- monoclinic HfO2, oxygen vacancy (V_O), charge +1, spin 1/2, on the O site with 3 Hf at a mean 2.08 Å, about C1 symmetry, nucleus: Hf with 7 O at 2.04 to 2.25 Å, 3.39 Å from the atom with the most spin: DD-PBE0 on HSE06 geometries (remark: hardly checked against measurements for such a metal; the orbital term is left out, and may be large; the isotropic part lacks core polarization) ¹⁷⁷Hf Fermi contact hyperfine interaction 14.7 MHz, ¹⁷⁷Hf anisotropic hyperfine parameter b (A∥ = a + 2b) 0.41 MHz
- HfZrO4 (Pc), C on O's site next to a vacancy of O, polar orthorhombic phase, Hf and Zr in alternate (001) planes, charge -1, spin 1/2, on the O site with 1 Hf and 2 Zr at a mean 2.11 Å and the O site with 2 Hf and 2 Zr at a mean 2.19 Å, about C1 symmetry, nucleus: Hf with 5 O at 2.08 to 2.21 Å and 1 C at 2.12 Å, 3.93 Å from the atom with the most spin: r2SCAN on HSE06 geometries (remark: this charge is never the stable one; the isotropic part lacks core polarization) ¹⁷⁷Hf Fermi contact hyperfine interaction 29.4 MHz, ¹⁷⁷Hf anisotropic hyperfine parameter b (A∥ = a + 2b) 5.26 MHz
- InGaZnO4 (P2/m), Hf on In's site next to a vacancy of Ga, Ga and Zn ordered in rows, charge -1, spin 1/2, on the In site with 6 O at a mean 2.19 Å, about C1 symmetry, nucleus: Hf with 7 O at 1.97 to 2.41 Å, part of the defect, 4.5 Å from the atom with the most spin: r2SCAN on HSE06 geometries (remark: the isotropic part lacks core polarization) ¹⁷⁷Hf Fermi contact hyperfine interaction -0.51 MHz, ¹⁷⁷Hf anisotropic hyperfine parameter b (A∥ = a + 2b) 0.07 MHz